{"compound": "methylated amorphous SiO₂ with 2.8 × 10¹⁴ Si-CH₃/cm² and 1.4 × 10¹⁴ OH/cm² (SiOCH model)", "system": "reaction OH* + BuCCH → C6H9* + H2O (BuCCH = 1-hexyne), 1.45 nm² supercell, gas pressure 10 Pa", "method": "transition-state theory on r²SCAN+rVV10", "remark": "this method missed its lab check on sticking probabilities; one patch of a glass that a learned potential made; the slab may have a lower form; with estimated vibrations", "log10 of the net rate per site in s⁻¹, ignoring competing reactions (150 °C)": -19.4, "log10 of the net rate per site in s⁻¹, ignoring competing reactions (250 °C)": -15.9, "log10 of the net rate per site in s⁻¹, ignoring competing reactions (350 °C)": -13.5, "log10 of the net rate per site in s⁻¹, ignoring competing reactions (450 °C)": -11.7}
{"compound": "low-density a-InGaZnO₄ (ρ = 5.24 g/cm³)", "system": "Zn atom (neighbours O at 1.95, 1.95, 2.01 and 2.01 Å; nearest metal Zn at 2.96 Å; 4.18 Å from the defect) at interstitial H (charge 0; as H on metal; nearest metals Zn at 1.8 Å, Ga at 3.1 Å, Zn at 3.2 Å, In at 3.2 Å and In at 3.3 Å)", "method": "HSE06 on r²SCAN geometries", "remark": "a learned potential made the glass; this form is never the stable one in HSE06", "net s spin on the atom (in its PAW sphere) [electrons]": 0.001, "net p spin on the atom (in its PAW sphere) [electrons]": 0.005, "net d spin on the atom (in its PAW sphere) [electrons]": 0.004}
{"compound": "gas-phase ion-pair dissociation e⁻ + AsOCl₃ → AsCl₃⁺ + O⁻ + e⁻", "method": "ωB97M-V//ωB97X-D3(BJ)", "remark": "not checked against measurements", "thermochemical threshold energy at 0 K [eV]": 11.76}
{"compound": "single W adatom on free-standing monolayer h-BN with an H-terminated six-atom ring vacancy (6 rim atoms, one H each)", "method": "HSE06+rVV10 on r²SCAN+rVV10 geometries", "remark": "not checked against measurements; the top is a crossing of two electronic states; a trap on the path costs more to leave; assumes that the spin changes freely", "barrier to pass through the sheet from where it lands [eV]": 0.28}
{"compound": "amorphous GeS2", "system": "reaction S-S + HF → S-F + H-S of one molecule with one S-S bond, lowest found in a search over such bonds", "method": "PBE0-D3(BJ) on r²SCAN+rVV10 geometries", "remark": "barely checked against measurements; a learned potential made the glass; probably about 0.2 eV too low, to judge by coupled cluster on molecules", "transition-state energy (relative to the free gas and the empty glass) [eV]": 2.15}
{"compound": "Ru(10-10) + 1.1 O/nm² (adsorbed on the bare surface)", "system": "reaction O(g) → O(surface), periodic surface cell, 0.92 nm² in area", "method": "rev-vdW-DF2//r²SCAN+rVV10", "remark": "r2SCAN+rVV10 missed its lab check; its electronic state is in doubt; r2SCAN+rVV10's magnetism here may be an artefact", "mean reaction energy (from zero up to this coverage) [eV]": -5.94}
{"compound": "gas-phase reaction HfCpCl3 + B(OH)(OSiH3)2 → Hf(OB(OSiH3)2)CpCl2 + HCl", "system": "second reactant: a molecular model of boron's hydroxyl; surface modeled: silica", "method": "ωB97X-D3(BJ)", "Hf-O distance (new bond in the first product) [Å]": 1.94, "Hf-O Mayer bond order (new bond in the first product)": 0.99, "Hirshfeld charge on the Hf in the first product [e]": 0.65, "H-Cl distance (new bond in the second product) [Å]": 1.28, "H-Cl Mayer bond order (new bond in the second product)": 0.99}
{"compound": "single copper adatom on copper (100) with germanium on a quarter of the top-layer lattice sites", "method": "transition-state theory on r²SCAN+rVV10", "remark": "not checked against measurements; the added element's arrangement is assumed", "rate per path of hopping in the easiest direction (25 °C) [s⁻¹]": 74, "rate per path of hopping in the easiest direction (100 °C) [s⁻¹]": 11000, "rate per path of hopping in the easiest direction (250 °C) [s⁻¹]": 3.1e+06, "rate per path of hopping in the easiest direction (400 °C) [s⁻¹]": 7.2e+07}